Simulation summary

second transition state in the aqueous cleavage of the Si-O bond of Si(OH)2-O in the ring Si(OH)2O(SiH2O)3 (a cluster model of SiO2) by HF2⁻ with NH4⁺, 3 further explicit waters, etchant at 1 mol/L, its parts already together, associative path; at this point: H transfer; B3LYP-D4/C-PCM; d(Si–O) for the bond to the leaving group: 1.892 Å; absolute value of the imaginary frequency: 111 cm-1
bare Si(100), with buckled dimers (p(2×2)), one impact of a neutral 12 eV H atom, incident along the normal, on a line that passes 1.79 Å from Si at the top and 0.84 Å from Si 1.4 Å below the top, slab at 0 K, depths below the host's highest atom, negative above it; r²SCAN molecular dynamics (remark: one trajectory, not a mean); net potential-energy increase ΔE$_p$ after 7.4 fs: 2.40 eV; net potential-energy increase ΔE$_p$ after 8 fs: 1.44 eV; net potential-energy increase ΔE$_p$ after 17.2 fs: -0.32 eV; net potential-energy increase ΔE$_p$ after 26.5 fs: 0.02 eV; net potential-energy increase ΔE$_p$ after 34.7 fs: 0.59 eV; net potential-energy increase ΔE$_p$ after 44.3 fs: 0.39 eV
tantalum disilicide (TaSi$_2$) in P6$_2$22, hexagonal, bismuth substituting for silicon (Bi$_\text{Si}$); PBEsol on r²SCAN geometries (remark: not checked against measurements); dissolution energy of Bi with elemental bulk Bi and Si as reference states: 3.39 eV
bare TiN(100), Ti atom (in C9H21O3Ti; bonded to 3 O, and to N of the surface) of the adsorbed product of the step Ti(OiPr)4 → Ti(OiPr)3* + OiPr*, coverage 0.86 per nm²; r²SCAN+rVV10 (remark: not fully relaxed in its magnetic state; the product may have lower forms); d$_{min}$(Ti–O): 1.90 Å; longest Ti–O bond length: 1.96 Å; bond length between adsorbate Ti and surface N: 1.95 Å; Δz above the uppermost heavy atom of the adsorbate-free surface: 1.9 Å
the reaction Al(CH3CH(CH2)CH3)3* → Al(CH3CH(CH2)CH3)2* + CH3CH(CH2)CH3* on Al-terminated RuAl(100) precovered with 1.9 tmm per nm², 1.61 nm² cell, tmm: trimethylenemethane; harmonic transition-state theory on RPBE//rev-vdW-DF2 (remark: may be too fast, as any rise to the separated fragments isn't counted; the reactant is unbound in this method, so this means little); log10(k$_f$/s⁻¹) at 200 °C: -5.4; log10(k$_f$/s⁻¹) at 300 °C: -2.4; log10(k$_f$/s⁻¹) at 400 °C: -0.3
cation-terminated In$_{0.5}$Ga$_{0.5}$As(001) capped with Al$_2$O$_3$, added O atom (bonded to 1 H at 0.96 Å and 1 Ga at 1.83 Å with an angle of 110°; 0.3 Å into the amorphous Al2O3 from the interface) at a Ga dangling bond (backed by two As and one O) with added OH (charge 0; 0.2 Å into the amorphous Al2O3 from the interface) in a stack; PBEsol ΔSCF on HSE06 geometries (remark: atoms' shifts narrowly missed their lab check; one small model of the interface; the alloy is an ordered stand-in); O 1s binding energy shift relative to the average inside the defect-free amorphous Al$_2$O$_3$: -0.66 eV; initial-state component of the O 1s binding-energy shift, referenced to the average peak position inside the pristine a-Al$_2$O$_3$: 0.14 eV; final-state contribution to the O 1s core-level shift relative to the mean line inside defect-free amorphous Al$_2$O$_3$: -0.80 eV
α-Al$_2$O$_3$(0001) (hydroxylated, bridging OH: 15.3 nm⁻²), band of the Mo-F stretch of F bonded to Mo (the lower in wavenumber of 2 such; one mode per cell) at the reacting site after the step O-H* + MoF6 → O-MoF5* + HF, 1.4 nm² supercell; GGA-PBEsol (remark: the product may have lower forms); mean length of the bonds involved in the stretch: 1.896 Å
CH3C(C)O adsorbed on Si-terminated MnP-type RhSi(011) (axes b < a < c) precovered with 15.2 Si per nm², 1.58 nm² cell; optB88-vdW//rev-vdW-DF2 (remark: the same calculation in rev-vdW-DF2 missed its lab check on clean surfaces; the surface itself rearranges); formation energy w.r.t. CH$_4$(g) + H$_2$O(g) + H$_2$(g): 2.75 eV; ΔE$_{ads}$ relative to the clean surface (positive = weaker adsorption): -0.31 eV
F-doped amorphous In-Ga-O (one F_O, In:Ga = 3:1), where the host O had bonds of 1.95 Å to Ga and 2.14, 2.26 and 2.45 Å to In, Fermi level at the bottom of the conduction band, with respect to 1/2 F$_2$ and 1/2 O$_2$; DD-PBE0 (remark: a learned potential made the glass; not checked against measurements; one site in one model; includes a lasting rearrangement of the glass); energy required to form the defect in charge state +1: -0.95 eV
CF3CHO adsorbed on Ir(111) precovered with 3.9 N per nm², 1.03 nm² cell; optB88-vdW//rev-vdW-DF2 (remark: the same calculation in rev-vdW-DF2 missed its lab check on clean surfaces); adsorption energy E$_{ads}$ (negative = bound): -0.80 eV; ΔE$_{ads}$ relative to the clean surface (positive = weaker adsorption): 0.35 eV
low-density a-InGaZnO$_4$ model with ρ = 5.24 g·cm⁻³, O atom (bonded to 2 In and 2 Zn; 2.69 Å from the defect) at an O vacancy with one H 2.4 Å away (charge -1; as H on metal; the missing O was bonded to 1 Ga and 2 Zn; the metals nearest to the vacant site are Zn at 1.5 Å, Ga at 1.6 Å, Zn at 1.6 Å, Zn at 3.5 Å and Ga at 3.6 Å); r2SCAN meta-GGA (remark: such values missed their lab check; a learned potential made the glass; metals trap two of the electrons, and in HSE06 such forms are almost never as stable as charge +1); ¹⁷O quadrupole coupling constant (C_Q): -1.54 MHz; quadrupolar asymmetry parameter η$_Q$: 0.85
pristine Cu$_2$O (111) facet, C atom (in C8H21N2Si; bonded to 2 H, N and C; one of 4 alike) of reacted SiH2(NEt2)2 (split into C8H21N2Si (on Cu and O) and H (on Cu)), surface coverage 0.81 nm⁻²; PBEsol ΔSCF on r²SCAN+rVV10 geometries (remark: its lab check passed, but had no case like this; another termination may be more stable; the surface is metastable, as it has a lower form; includes a rearrangement of the slab; other products may be lower); E$_B$(C 1s) (adsorbate-free surface E$_{vac}$ = 0, calibrated to one experimental line): 291.61 eV
interface-adjacent H interstitial in the Al$_2$O$_3$/Al$_{0.25}$Ga$_{0.75}$N(0001) heterostructure, a-Al$_2$O$_3$/Al$_{0.25}$Ga$_{0.75}$N(0001) (Ga face) interface 1, 4.8 Å into the a-Al$_2$O$_3$, 1 O bonded at q = +1, 1 Al bonded at q = -1; HSE06 hybrid DFT (remark: one site in one model; a metastable level; the H stays a proton, with its electrons on the stack's own atoms; this method missed its lab check); 0/-1 CTL relative to the Al$_{0.25}$Ga$_{0.75}$N VBM: 1.87 eV; (0/-1) charge transition level below the CBM of Al$_{0.25}$Ga$_{0.75}$N: 1.84 eV; ε(0/-1) − E$_{VBM}$, a-Al$_2$O$_3$: 2.48 eV; (0/-1) charge transition level below the CBM of amorphous Al$_2$O$_3$: 2.95 eV
the aqueous cleavage of the Si-O bond of Si(SiH3)3-OH (a cluster model of silicon) by F⁻, 3 further explicit waters, etchant at 1 mol/L, associative path; LC-ωPBE-D3(BJ)/SMD//B3LYP-D4 (remark: this method missed its lab check; rough, as its top isn't a saddle); log10 of the Eyring rate constant per bond (s⁻¹) at 25 °C and 1 M etchant: -3.2
nickel monoaluminide (NiAl) in Pm$\bar{3}$m, cubic, yttrium diffusing by the vacancy mechanism, starting from Y_Ni + V_Ni, lowest-energy pair with Y moved to the Al site; r2SCAN meta-GGA; local magnetic moment on Y in the most stable configuration: 0 μ_B; relaxation volume Ω$_{rel}$ of the lowest-energy state: 17.5 Å3; d$_{min}$(Y-Ni) in the lowest-energy configuration: 2.58 Å; d$_{min}$(Y-Al) in the lowest-energy configuration: 2.84 Å
monoclinic zirconia in P2$_1$/c, monoclinic, fluorine at an interstitial site next to hafnium substituting for zirconium (F$_\text{i}$–Hf$_\text{Zr}$), charge -1, atom: F with 3 Zr at 2.18 to 2.44 Å and 6 O at 2.28 to 2.63 Å, part of the defect; HSE06 ΔSCF on r²SCAN geometries (remark: such values missed their lab check, which had only other elements); F 1s core-level binding energy shift relative to substitutional F on the O site in charge state +1: -2.02 eV
amorphous In-Zn oxide (In:Zn = 1:5), Zn atom (bonded to 4 O; 2.63 Å from the defect) at an O vacancy with one H 3.5 Å away (charge -1; as H on metal; the missing O was bonded to 1 In and 3 Zn; the metals nearest to the vacant site are In at 1.6 Å, Zn at 1.9 Å, Zn at 2.6 Å, Zn at 2.6 Å and Zn at 3.0 Å); r2SCAN meta-GGA (remark: such values missed their lab check; a learned potential made the glass; metals trap two of the electrons, and in HSE06 such forms are almost never as stable as charge +1; includes a lasting rearrangement of the glass); ⁶⁷Zn quadrupolar coupling constant C_Q: 23.5 MHz; quadrupolar asymmetry parameter η$_Q$: 0.42
BAs:Cd (F-43m, N_Cd = 5.7×10²⁰ cm⁻³, 1.56% of B sites), non-SOC calculation, ordered array of neutral impurities, host at its undoped r2SCAN lattice constants; TASK on r²SCAN geometries (remark: not checked against measurements; its carriers are neither clearly free nor bound; the valence band edge is ill-defined); doping-induced shift of the lowest sublevel of the split valence band edge: -0.525 eV; spectral weight (SW) of the lowest of the levels split from the top of the valence band: 28 %; energy shift upon doping of the second-lowest component of the split valence band maximum: 0.271 eV; spectral weight (SW) of the second lowest of the levels split from the top of the valence band: 69 %
SiFN(CH$_3$)$_2$* → SiN(CH$_3$)$_2$* + F* on the Ni/Si-terminated NiSi(010) surface (lattice parameters b < a < c); harmonic transition-state theory on optB88-vdW//rev-vdW-DF2 (remark: the same calculation in rev-vdW-DF2 missed its lab check on barriers); log10(k$_f$/s⁻¹) at 200 °C: 4.5; log10(k$_f$/s⁻¹) at 300 °C: 6.2; log10(k$_f$/s⁻¹) at 400 °C: 7.4; log₁₀(k_−1/s⁻¹), reverse step, per site with θ = 1 for each reacting adsorbate, T = 300 °C: 7.0
amorphous In-Ga-Zn oxide (In:Ga:Zn = 3:1:1), In atom (bonded to 5 O; to 4 O without the defect; 2.99 Å from the defect) at interstitial H (charge -1; as a hydroxyl; nearest metals Ga at 2.4 Å, Ga at 2.4 Å, In at 3.0 Å, In at 3.0 Å and Zn at 3.3 Å); HSE06 on r²SCAN geometries (remark: such values missed their lab check, which had only other elements; a learned potential made the glass; metals trap two of the electrons, and in HSE06 such forms are almost never as stable as charge +1; includes a lasting rearrangement of the glass); ¹¹⁵In NMR quadrupolar coupling parameter C_Q: -267 MHz
bare cubic TaN(100), distorted, F atom (bonded to C; one of 3 alike) of intact adsorbed CF3COOH, coverage 0.65 per nm²; r²SCAN on r²SCAN+rVV10 geometries (remark: the thin slab distorts; the surface is metastable, as it has a lower form); ground-state Bader charge of F: -0.68 e; Bader charge on F in the core-hole state, including the charge of the hole: 0.04 e; extra electrons in the adsorbate's Bader volumes with the core hole relative to the ground state (overestimate of charge transfer): 0.33; max–min spread in initial-state F 1s chemical shifts among like atoms: 0.09 eV
zirconium (Zr) in P6$_3$/mmc, hexagonal, Mg_Zr at an edge ⟨a⟩ dislocation with a prismatic glide plane, b = 1/3⟨11-20⟩, ξ ∥ [0001], gliding on (1$\bar{1}$00), periodic images of the defect 10.2 Å apart along the line; r²SCAN on PBEsol geometries (remark: this method missed its lab check in other metals); E$_b$ to the dislocation, positive if attractive: 0.14 eV
amorphous mixed oxide of indium, gallium and zinc in the atomic proportions 2:3:1, O atom (neighbours Ga at 1.94 Å (which has 3 O), Zn at 1.99 Å (4 O), In at 2.12 Å (5 O), In at 2.38 Å (4 O); 2.15 Å from the defect) at an O vacancy holding one H (charge -1; as H on metal; the missing O was bonded to 2 In and 1 Ga; nearest metals In at 1.6 Å, Ga at 2.4 Å, In at 2.4 Å, Ga at 2.8 Å and Zn at 3.1 Å); HSE06 ΔSCF on r²SCAN geometries (remark: not checked against measurements; a learned potential made the glass; metals trap two of the electrons, and in HSE06 such forms are almost never as stable as charge +1; without the cell's charged background, about 0.2 eV higher per unit of positive charge); O 1s BE shift vs. mean O BE of the defect-free film: 0.03 eV
a bilayer of SnSSe (S-Sn-Se from the bottom) on ZrS2 sliding from AbC AbC to AbC BcA stacking, sites lettered from the bottom, anions in capitals, strained to a common lattice; rev-vdW-DF2 (remark: not checked against measurements; sensitive to the choice of valence shells); E$_{bind}$ in the AbC AbC stacking: 18.21 meV Å⁻²; sliding barrier relative to AbC AbC stacking: 26.83 meV per unit cell; E$_b$ per area for sliding from AbC AbC stacking order: 2.256 meV Å⁻²; barrier to interlayer sliding from the AbC BcA stacking order: 6.11 meV per unit cell; ideal interlayer shear strength for sliding from AbC AbC stacking: 438 MPa
wurtzite aluminum nitride, zinc substituting for aluminum next to germanium substituting for aluminum (Zn$_\text{Al}$–Ge$_\text{Al}$), charge +1, spin 1/2, about C1 symmetry, nucleus: Ge with 4 N at 1.83 to 1.88 Å, part of the defect, 3.76 Å from the atom with the most spin; PBEsol on HSE06 geometries (remark: the isotropic part lacks core polarization); a$_{iso}$(⁷³Ge): 0.90 MHz; anisotropic ⁷³Ge hyperfine coupling constant b (A∥ = a + 2b): -0.04 MHz
wurtzite-structure GaN containing 8.33 at.% calcium and 8.33 at.% silicon relative to total cations, (0001) thin film under 0% biaxial strain, one quasirandom Ga$_{40}$Ca$_4$Si$_4$N$_{48}$ supercell, monodomain state; GGA-PBEsol (remark: not checked against measurements); e33 piezoelectric coefficient: 0.77 C/m2; e31 piezoelectric coefficient: -0.39 C/m2; e15 piezoelectric coefficient: -0.33 C/m2; piezoelectric modulus e$_{31}$,f of a laterally clamped film: -0.63 C/m2
amorphous indium zinc oxide with an atomic In:Zn ratio of 2:1, Zn atom (bonded to 4 O; to 5 O without the defect; 3.14 Å from the defect) at an O vacancy holding two H (charge 0; as two H on metals; the missing O was bonded to 2 In and 2 Zn; nearest metals Zn at 2.1 Å, In at 2.3 Å, In at 2.5 Å, In at 3.0 Å and Zn at 3.3 Å); LAK on r²SCAN geometries (remark: such values missed their lab check; a learned potential made the glass; includes a lasting rearrangement of the glass); ⁶⁷Zn quadrupolar coupling constant C_Q: 21.5 MHz
gas-phase abstraction Si(CH3)3(N(CH3)2) + O → Si(CH2)(CH3)2(N(CH3)2) + OH; ωB97X-D3(BJ); distance between the newly bonded O and H atoms in the second product: 0.98 Å; Mayer's bond order for the new oxygen-hydrogen bond in the second-listed product: 0.99; Hirshfeld charge on O in the second product: -0.17 e
quartz (silica) in P3$_2$21, trigonal, copper at an interstitial site next to carbon substituting for oxygen (Cu$_\text{i}$–C$_\text{O}$), net spin moment: 0 μB for charge +3, 1 μB for charge +2, metastable defect configuration for charge +2; r2SCAN meta-GGA (remark: the same atoms are lower as another defect; a lower electronic state was found; the pair isn't bound at some charges; an unsure charge correction; one vibration describes it poorly; such barriers missed their lab check, and real ones can be far lower); classical h⁺ capture barrier (CCD curve crossing, q$_{initial}$ = +2): 0.20 eV; Marcus hole-capture barrier, q = +2: 0.15 eV
zinc-blende gallium arsenide, silicon substituting for gallium next to oxygen substituting for arsenic (Si$_\text{Ga}$–O$_\text{As}$), charge +1, spin 1/2, about C1 symmetry, nucleus: Ga with 4 As at 2.45 to 2.47 Å, 4.09 Å from the atom with the most spin; PBEsol on HSE06 geometries (remark: this charge is never the stable one); Voronoi atomic spin population ρ: 0.020 electrons
rutile titanium dioxide, manganese substituting for titanium (Mn$_\text{Ti}$), charge +1, spin 2, about C1 symmetry, nucleus: Ti with 6 O at 1.91 to 2.07 Å, 2.92 Å from the atom with the most spin, mean of 2 alike; r²SCAN on HSE06 geometries (remark: not checked against measurements; a lower, rearranged state exists); e²qQ/h of ⁴⁷Ti: -21.8 MHz
Ta$_3$N$_5$ (amorphous), one N2 molecule, lowest-energy interstitial site of one cell, centre 2.54 Å from the nearest pristine host atom, shortest contact with the host N···Ta 2.33 Å; r²SCAN+rVV10 (remark: not checked against measurements; a learned potential made the glass; bonds of the glass change; for the intact gas, which may also react with the glass); gas insertion energy E$_{ins}$ (w.r.t. the free gas, negative for binding): 0.89 eV; ZPE correction to E$_{sol}$: 0.08 eV